DFT results

TiAl in P4/mmm, unsupported (111) film with a thickness of 0.46 nm, made, 2-atomic-layer film, indexed in the four-atom cell setting; PBEsol on rescaled r2SCAN geometries (remark: this method missed its lab check on elements' work functions); Φ 4.40 eV
clean Mo(110), ordered monolayer of the phosphonic acid C4H11O3P (R-PO(OH)2 → RPO3* + H2, R = butyl), grafting density 3.58 molecules/nm², 1 per simulation cell; rev-vdW-DF2; tail gauche bond count 0 per cell; average number of molecule–surface bonds 5 per molecule; average distance from the adsorbate's O to the surface Mo atoms it is bonded to 2.25 Å
chlorinated α-Al2O3(0001), with 5.1 terminal Cl and 5.1 bridging OH per nm², etch step *AlCl + HCl(g) → *AlCl-Cl + H (on 1 Cl) (HCl splitting its H-Cl bond), 1.37 nm² cell; rev-vdW-DF2//r2SCAN+rVV10 (remark: not checked against measurements); activation energy E_a with respect to the adsorbed reactant state 0.50 eV; TS energy relative to isolated reactants 0.33 eV; largest energy rise from any state to a later one on the reaction profile (overall barrier) 0.50 eV
alpha-cristobalite SiO2 (101) surface bearing 4.9 F per square nanometre, top Si atom (originally bonded to 3 O and 1 F) carrying 1 H (the surface has 1 F fewer), 1.63 nm² surface cell; r2SCAN+rVV10; Bader charge q of the silicon atom 3.24 e; outward displacement Δz of the silicon atom 0.05 Å; d_min(Si–surface) 1.62 Å; CN of Si to the surface (remaining bonds, excluding ligands) 3
dissociation of adsorbed CH3CH2C into adsorbed CH3CHC and H on Ru(10-15); harmonic transition-state theory on r2SCAN+rVV10//rev-vdW-DF2 (remark: the same calculation in rev-vdW-DF2 missed its lab check on barriers); log10 k_fwd (s⁻¹) at 200 °C 9.1; log10 k_fwd (s⁻¹) at 300 °C 9.7; log10 k_fwd (s⁻¹) at 400 °C 10.1; common logarithm of the rate constant of the back reaction in s⁻¹ per site, at 300 °C and unit coverages 4.2
gaseous Zn(NHMe), name: (methylamido)zinc; CCSD(T)//ωB97X-D3(BJ) (remark: not checked against measurements); ionisation energy (vertical) 7.85 eV; electron affinity at the fixed neutral geometry 1.16 eV; adiabatic electron affinity 1.30 eV; VDE of the anion 1.48 eV
amorphous InGaZnO4 (cooled at 270 K/ps), Zn atom (bonded to 4 O at 1.89 to 2.11 Å) (the highest in coupling of 3 such), defect-free, quenched sample 8; r²SCAN (remark: such values missed their lab check; a learned potential made the glass); electric quadrupole interaction constant C_Q(⁶⁷Zn) 32.5 MHz; electric-field-gradient (EFG) asymmetry η 0.36
bare TiN(100), Cl atom (bonded to Si, and to Ti of the surface) of intact adsorbed SiMe3Cl, coverage 0.86 per nm²; r2SCAN ΔSCF on r2SCAN+rVV10 geometries (remark: its lab check passed, but had no case like this; at best metastable, as a reacted form is lower; the hole is probably overscreened in this small cell); Fermi-referenced Cl 2p3/2 XPS binding energy calibrated to a single measured peak 201.45 eV
wurtzite Al0.75Sc0.25N alloyed with Y at 8.33% of the cation sites, (0001) layer, +3% biaxial strain, one quasi-random Al32Sc12Y4N48 structure, lowest polarization-inversion path found with no constraint on the path, 48 formula units; GGA-PBEsol (remark: not checked against measurements); polarisation switching barrier 37.4 meV per formula unit
bare AlN(10-10), C atom (bonded to H and 2 C; C-C 1.39 Å) of intact adsorbed pyridine, coverage 1.08 per nm²; HSE06 ΔSCF on r2SCAN+rVV10 geometries (remark: its lab check passed, but had no case like this; less sure, as electrons probably drifted into a level that the hole pulls down); binding energy E_b of the carbon 1s level with respect to the vacuum level of the surface without adsorbates (calibrated to one measured line) 291.11 eV
Cu in Fm-3m, Cl atom adsorption on the (111) surface, Cl at the A-type step, bound to 2 step-edge Cu, unreconstructed vicinal (557) surface, terrace width 12.4 Å, one Cl per 7.6 Å of step length; GGA-PBEsol (remark: not checked against measurements); energy relative to the most stable terrace site -0.31 eV
TiO2 (rutile), (110) film strained 50% of the way to the lattice of WO2, space group Imma; HSE06 on r2SCAN+rVV10 geometries (remark: not checked against measurements); computed bandgap 3.5 eV
β-Si3N4, O_i-P_Si, charge 0, spin 1/2, about Cs symmetry, nucleus: Si with 4 N at 1.72 to 1.73 Å, 1.72 Å from the atom with the most spin, mean of 2 alike; PBEsol on HSE06 geometries (remark: the isotropic part lacks core polarization); ²⁹Si isotropic hyperfine coupling constant 25.4 MHz; ²⁹Si dipolar hyperfine coupling T (A∥ = a_iso + 2T) 0.77 MHz
amorphous phase of In-Ga-Zn-O with 2:1:1 cation stoichiometry, In atom (bonded to 6 O at 2.08 to 2.64 Å), no defects, quench #4; HSE06 on r2SCAN geometries (remark: such values missed their lab check, which had only other elements; a learned potential made the glass); C_Q(¹¹⁵In) -256 MHz
amorphous Si2N2O, reaction Si-N + HF → Si-F + H-N of one molecule with one Si-N bond, at one 1.75 Å bond picked as typical, with the attacked Si bonded to 2 O and 2 N, and the leaving N to 3 Si at angles of 131° and 132° to the bond; r2SCAN on r2SCAN+rVV10 geometries (remark: the same calculation in r2SCAN+rVV10 missed its lab check on reaction energies; a learned potential made the glass); reaction energy ΔE referenced to the isolated molecule and the bare glass, negative if favorable 0.06 eV
surface reaction RhCl(PF3)2(ads) + Al(ads) → Rh(PF3)2(ads) + AlCl(ads) on Al/Rh-terminated RhAl(110); r2SCAN+rVV10//rev-vdW-DF2 (remark: this method puts whole depositions too far uphill); surface reaction energy ΔE, each adsorbate in its own cell -1.73 eV
clean Si(001)-(2×1) surface, ε_xx = ε_yy = +1.5%, reaction Si2H6(g) → SiH3* + SiH3* (dissociative adsorption; the two halves go to the two atoms of one dimer) at whichever two nearby dimer atoms give the lowest path (bare Si and bare Si), 2.44 nm² surface cell; HSE06-D3(BJ)//r2SCAN+rVV10 (remark: r2SCAN+rVV10 missed its lab check on barriers; a lower path may exist); energy barrier measured from the adsorbed state 0.66 eV; E_TS relative to separated reactants -0.08 eV; reverse barrier height E_b,rev 2.68 eV; maximum uphill energy along the reaction pathway, from any state to any later one 0.66 eV
free-standing (001) slab of polar orthorhombic (Pca21) HfO2 with 6 cation layers, spontaneous polarization along c, positive termination gains 1 F⁻ and negative termination gains 1 H⁺, both per 26 Å²; r2SCAN+rVV10 (remark: not checked against measurements); average bond length of 2-fold coordinated F at the positive polar surface 2.24 Å; average Bader charge of 2-fold coordinated F on the positive polar surface -0.78 e; average bond length of 2-fold coordinated O at the positive polar surface 2.01 Å; average Bader charge of 2-fold coordinated O on the positive polar surface -1.29 e; average bond length of 3-fold coordinated O at the positive polar surface 2.16 Å; average Bader charge of 3-fold coordinated O on the positive polar surface -1.25 e
interstitial hydrogen near the interface between amorphous HfO2 and the underlying amorphous Al2O3, host a-Al2O3, depth from interface 2: 0.8 Å, bonded neighbors: 1 O at q = +1, 2 Hf at q = -1, Fermi level: VBM of a-HfO2, reservoir: H2 molecules; r²SCAN (remark: one site in one model; not converged with the cell's size; not checked against measurements); E^f (q = -1) 3.01 eV
gaseous allyl, name: allyl radical; binary-encounter-Bethe (BEB) theory on Hartree-Fock orbitals with an ωB97M-V threshold; peak total electron-impact ionisation cross-section 7.40 Å²
rutile TiO2 in P42/mnm, interstitial Co, in the growth that favours it most, with chemical potentials relative to the elements of 0 eV for Co; r2SCAN with HSE06 band edges (remark: a lower state may be missing; not checked against measurements); formation energy at the VBM for charge state +4 -6.99 eV; formation energy at the VBM for charge state +3 -6.25 eV; formation energy at the VBM for charge state +2 -4.03 eV; formation energy at the VBM for charge state +1 -1.46 eV; defect formation enthalpy with the Fermi energy at midgap -1.18 eV
gaseous HfMe, name: methylhafnium; ωB97M-V//ωB97X-D3(BJ) (remark: more diffuse functions might bind the anion more; the ion is at best metastable); Hf-centred 5d character of the orbital holding the additional electron in the structurally relaxed anion 88 %; contribution from outside the free atoms' occupied shells to the extra electron's orbital in the optimised anion 11 %; r_rms of the extra electron's orbital in the relaxed anion 1.9 Å
zinc-blende BP in F-43m, Hf on B's site, charge +1, Hf relaxed off the site; HSE (remark: from a small supercell, whose images affect the defect strongly); on-site force constant of Hf along the softest direction 9.9 eV/Å²; intermediate principal on-site spring constant k_mid of hafnium 31.5 eV/Å²; Hf self-force constant along the stiffest principal axis 31.5 eV/Å²
wurtzite GaN with Be on 6.25% of the cation sites and compensating vacancies on 2.08% of the N sites, stress-free, one quasi-random Ga45Be3N47 cell; HSE (remark: not checked against measurements); a-axis lattice constant 3.170 Å; unit-cell edge c 5.165 Å